{"compound": "ThFe2CSi", "space_group": "Cmcm", "system": "neutral Th vacancy, 30-atom cell, from the pure elements", "method": "r2SCAN", "remark": "doubtful: it includes the strain energy of another functional's geometry", "defect formation enthalpy ΔHf [eV]": 3.5}